Calculated properties

crystal & functional & remark & barrier height Φ$_{Bn}$ [eV] & barrier height Φ$_{Bp}$ [eV] \\
\hline
Sc$_{3}$InN(100) (Pm$\bar{3}$m)/SiB$_{3}$(100) (Imma) contact & r2SCAN+rVV10 with HSE06 band edges & this method failed a lab check: a barrier's change between two metals on one substrate & 0.37 & 1.82 \\
Tc(0001) (P6$_{3}$/mmc)/ZnF$_{2}$(101) (P4$_{2}$/mnm) contact & r2SCAN+rVV10 with HSE06 band edges & this method failed a lab check: a barrier's change between two metals on one substrate & 1.79 & 4.36 \\